DFT results

According to r2SCAN+SOC, the Na₃Sn(100) surface (I4/mmm, no. 139) (t_film = 9.6 Å) (remark: doubtful: it includes the strain energy of another functional's geometry) has a surface energy of 0.40 J/m².
According to DFT-PBE, the Al₂CS(112̄0) surface (R3m, no. 160) (t_film = 6.9 Å) has a surface energy of 1.17 J/m².
According to rev-vdW-DF2, the zinc blende GaAs(110) surface (t_film = 12.1 Å) (remark: doubtful: it includes the strain energy of another functional's geometry) has a surface energy of 0.74 J/m². Measurements on the (110) surface of GaAs (F-43m) find a surface energy of 0.86 J/m² (zinc-blende, (110) face).
According to revPBE, the (110) surface of zinc-blende GaSb (F-43m) (8.8 Å film) (remark: doubtful: it includes the strain energy of another functional's geometry) has a surface energy of 0.36 J/m².
At the DFT-PBE level, the (10-10) surface of 1T-NiTe2 (P-3m1) (16.6 Å film) shows a surface energy of 0.45 J/m².
According to DFT (r2SCAN), the (10-10) surface of TiPdGe (P-62m) (13.2 Å film) has a surface energy of 1.71 J/m².
According to PET-OMat-S (machine-learned potential), the YSc₂In₂N₅(110) surface (I4mm, no. 107) (t_film = 9.4 Å) has a surface energy of 0.80 J/m².
At the DFT-PBE level, the (110) surface of chalcopyrite CdSiAs2 (I-42d) (4.2 Å film) shows a surface energy of 0.43 J/m².
At the DFT (r2SCAN) level, the FeB-type YNi(010) surface (t_film = 4.1 Å) (remark: doubtful: it includes the strain energy of another functional's geometry) shows a surface energy of 1.31 J/m².
According to DFT-PBEsol, the Sc₂GaAlN₄(112̄0) surface (P3m1, no. 156) (t_film = 5.0 Å) has a surface energy of 1.68 J/m².
At the DFT (r2SCAN) level, the (11-20) surface of LiBSe2 (P3m1) (8.8 Å film) (remark: doubtful: it includes the strain energy of another functional's geometry) shows a surface energy of -0.48 J/m².
According to r2SCAN+D3(BJ), the (110) surface of rock-salt TaC (Fm-3m) (11.0 Å film) has a surface energy of 3.93 J/m². Experimentally, TaC (phase not stated) has a mean surface energy of 1.29 J/m² (1373 K).
According to MACE-MPA-0 (machine-learned potential), the InGaPSb(112̄0) surface (P3m1, no. 156) (t_film = 6.3 Å) has a surface energy of 0.44 J/m².
At the r2SCAN+SOC level, the YGe₃(001) surface (Cmcm, no. 63) (t_film = 9.7 Å) (remark: doubtful: it includes the strain energy of another functional's geometry) shows a surface energy of 1.03 J/m².
At the revPBE level, the GaPSe₄(100) surface (I4̄, no. 82) (t_film = 9.0 Å) (remark: doubtful: it includes the strain energy of another functional's geometry) shows a surface energy of 0.26 J/m².
At the EAM (force field) level, the ordered W₀.₇₅Mo₀.₂₅(010) surface (Immm, no. 71) (t_film = 6.8 Å) shows a surface energy of 2.46 J/m².
According to PBE+D3, the (100) surface of GeSiO4 (Pmn21) (8.3 Å film) (remark: doubtful: it includes the strain energy of another functional's geometry) has a surface energy of 2.23 J/m².
At the DFT (LDA) level, the (100) surface of YZnAsO (P4/nmm) (4.0 Å film) (remark: doubtful: it includes the strain energy of another functional's geometry) shows a surface energy of 1.05 J/m².
At the SevenNet-l3i5+D3(BJ) (machine-learned potential) level, the hexagonal CsCdBr₃(101̄0) surface (t_film = 13.2 Å) shows a surface energy of 0.14 J/m².
According to PET-OMat-S (machine-learned potential), the La₂Co₃(110) surface (Cmce, no. 64) (t_film = 4.3 Å) has a surface energy of 0.70 J/m².
According to DFT-PBE, the ScHf₅(101̄0) surface (P6̄2m, no. 189) (t_film = 14.3 Å) (remark: doubtful: it includes the strain energy of another functional's geometry) has a surface energy of 2.11 J/m².
According to DFT-PBEsol, the hcp Rh(0001) surface (P6₃/mmc, no. 194) (t_film = 13.2 Å) has a surface energy of 2.40 J/m².
According to EAM (force field), the 4H-Cu(0001) surface (P6₃/mmc, no. 194) (t_film = 14.5 Å) has a surface energy of 1.17 J/m². In experiments on Cu (Fm-3m), the mean surface energy is 1.67 J/m² (solid-vapour, used for boundary data at 1065 C).
At the DFT-PBE level, the ZrNbN₂(112̄0) surface (P6̄m2, no. 187) (t_film = 6.1 Å) shows a surface energy of 2.26 J/m².
At the SevenNet-0 (machine-learned potential) level, the ilmenite-type ZnTiO₃(112̄0) surface (t_film = 7.6 Å) shows a surface energy of 0.86 J/m².
At the DFT-PBEsol level, the LaTiSi₂(100) surface (Pmn2₁, no. 31) (t_film = 9.3 Å) shows a surface energy of 1.24 J/m².
According to PET-MAD-S 1.6 (machine-learned potential), the C54-TiSi₂(010) surface (t_film = 12.3 Å) has a surface energy of 2.02 J/m².
At the MACE-MPA-0 (machine-learned potential) level, the (11-20) surface of PdInSn (P3m1) (6.8 Å film) shows a surface energy of 0.54 J/m².
At the DFT-PBEsol level, the 1T-PtTe₂(112̄0) surface (t_film = 4.1 Å) shows a surface energy of 0.72 J/m².
At the r2SCAN+D3(BJ) level, the (100) surface of Zr2SiGe (Pmn21) (9.6 Å film) shows a surface energy of 2.01 J/m².
According to DFT-PBE, the (11-20) surface of CdZnSeTe (P3m1) (8.7 Å film) has a surface energy of 0.21 J/m².
According to DFT-PBEsol, the Hf₂CoNi₃Si₄(010) surface (Cm, no. 8) (t_film = 5.6 Å) (remark: doubtful: the cell's symmetry or starting geometry may have kept it from a lower structure) has a surface energy of 2.56 J/m².